Computed values

formula & symmetry & theory & remark & mixing energy relative to Zr$_4$Rh$_3$Co and Zr$_4$Ir$_3$Co in the Pm structure [meV/atom] \\
\hline
Zr4IrRh2Co & Pm & SevenNet-l3i5 (machine-learned potential) & - & -1.995 \\
Co$_2$RhIr$_5$Zr$_8$ & Cm & HSEsol & doubtful: it includes the strain energy of another functional's geometry & -7.255 \\